the aqueous cleavage of the Si-N bond of Si(NH2)2F-NH2 (a cluster model of silicon nitride) by acid hydrolysis with H3O⁺, 3 further explicit waters, etchant at 1 mol/L, associative path
functional: ωB97M-V/SMD//B3LYP-D4
remark: this method missed its lab check; in ωB97M-V/SMD it lies below a neighboring minimum, so is no barrier from that side
TS2 free energy referenced to the free reactants (H-transfer step, T = 25 °C): -15.3 kJ/mol
Gibbs free energy of TS3 (2 H transfers) relative to the separated reactants at 25 °C: -20.1 kJ/mol

Si-Si scission by HF2⁻(aq) (Si model cluster: Si(SiH3)2(OH)-SiH3), associative pathway, 4 additional explicit waters, etchant concentration 1 mol/L
functional: ωB97M-V/C-PCM//B3LYP-D4
remark: this method missed its lab check; no saddle was found, so a constrained structure stands in for it
free energy of the second transition state (Si–Si bond breaking) with respect to the isolated reactants at 25 °C: 68.6 kJ/mol

the aqueous cleavage of the Si-O bond of SiF3-OSi(NH2)3 (a cluster model of silicon oxynitride) by acid hydrolysis with H3O⁺, 3 further explicit waters, etchant at 1 mol/L, associative path
functional: r2SCAN-D4/SMD//B3LYP-D4
remark: this method missed its lab check; in ωB97M-V/SMD it lies below a neighboring minimum, so is no barrier from that side
TS2 free energy referenced to the free reactants (H-transfer step, T = 25 °C): -23.7 kJ/mol

Ge–Cl bond-breaking reaction of Ge(OH)3-Cl with water in the aqueous phase, 3 additional explicit water molecules, pure water, associative mechanism
functional: ωB97M-V/SMD//B3LYP-D4
remark: this method missed its lab check; in ωB97M-V/SMD it lies below a neighboring minimum, so is no barrier from that side
TS2 free energy referenced to the free reactants (H-transfer step, T = 25 °C): 17.1 kJ/mol

Si–O scission in Si(OH)3-OH by HF(aq), no further explicit waters, etchant at 1 mol/L, associative path
functional: ωB97M-V/C-PCM//B3LYP-D4
remark: this method missed its lab check; in ωB97M-V/SMD it lies below a neighboring minimum, so is no barrier from that side
ΔG‡(TS2) with respect to the separated reactants for Si–O bond scission at 25 °C: 7.1 kJ/mol

H3PO4-mediated Si–O bond scission in the SiO2 model cluster Si(OH)3-OSiH3 in water, associative pathway, 3 additional explicit waters, etchant concentration 1 mol/L
functional: PBE0-D3(BJ)/SMD//B3LYP-D4
remark: this method missed its lab check; in ωB97M-V/SMD it lies below a neighboring minimum, so is no barrier from that side
TS2 free energy referenced to the free reactants (H-transfer step, T = 25 °C): 62.0 kJ/mol
ΔG‡ for Si-O bond cleavage via TS3 measured from the separated reactants at 25 °C: 68.0 kJ/mol

Si-Si scission by OH⁻(aq) (Si model cluster: SiH2(OH)-SiH2SiH3), associative pathway, 3 additional explicit waters, etchant concentration 1 mol/L
functional: ωB97M-V/C-PCM//B3LYP-D4
remark: this method missed its lab check; in ωB97M-V/SMD it lies below a neighboring minimum, so is no barrier from that side
free energy of the second transition state (Si–Si bond breaking) with respect to the isolated reactants at 25 °C: 3.6 kJ/mol

H3PO4-assisted Si-N hydrolysis step in aqueous etching of SiCN (modeled by the Si(OH)3-N(CH3)2 cluster), associative pathway, 3 additional explicit waters, etchant concentration 1 mol/L
functional: PBE0-D3(BJ)/SMD//B3LYP-D4
remark: this method missed its lab check; in ωB97M-V/SMD it lies below a neighboring minimum, so is no barrier from that side
TS2 free energy referenced to the free reactants (H-transfer step, T = 25 °C): -16.8 kJ/mol

the aqueous cleavage of the Si-O bond of Si(OSiH3)2(OH)-OSiH3 (a cluster model of SiO2) by HF with HCl, 3 further explicit waters, etchant at 1 mol/L, its parts already together, associative path
functional: ωB97M-V/SMD//B3LYP-D4
remark: this method missed its lab check; in ωB97M-V/SMD it lies below a neighboring minimum, so is no barrier from that side
TS2 free energy referenced to the free reactants (H-transfer step, T = 25 °C): 41.7 kJ/mol

OH⁻ attack with Si–N bond breaking at the Si(OH)2-NH site of a Si(OH)2NH(SiH2NH)3 ring cluster representing silicon nitride in aqueous medium, associative pathway, 3 additional explicit waters, etchant concentration 1 mol/L
functional: r2SCAN-D4/SMD//B3LYP-D4
remark: this method missed its lab check; in ωB97M-V/SMD it lies below a neighboring minimum, so is no barrier from that side
TS2 free energy referenced to the free reactants (H-transfer step, T = 25 °C): 44.0 kJ/mol
Gibbs energy ΔG at 25 °C of the third TS referenced to the separated reactants (Si–N bond rupture accompanied by 2 hydrogen transfers): 45.4 kJ/mol

Ga-P hydrolysis step in acidic wet etching of GaP (modeled by the Ga(OH)2(H2O)-PH2 cluster) with aqueous H3O⁺, 3 additional explicit water molecules, 1 M etchant, hydrolysis
functional: ωB97M-V/C-PCM//B3LYP-D4
remark: this method missed its lab check; in ωB97M-V/SMD it lies below a neighboring minimum, so is no barrier from that side; includes the metal's uptake of water; the metal may hold too few waters
ΔG‡(TS2) with respect to the separated reactants for Ga–P bond scission at 25 °C: -10.6 kJ/mol

HF-mediated Si–Ge bond scission in the SiGe model cluster Si(GeH3)3-GeH3 in water, associative pathway, 3 additional explicit waters, etchant concentration 1 mol/L
functional: ωB97M-V/SMD//B3LYP-D4
remark: this method missed its lab check; no saddle was found, so a constrained structure stands in for it
ΔG‡(TS2) with respect to the separated reactants for Si–Ge bond scission at 25 °C: 123.2 kJ/mol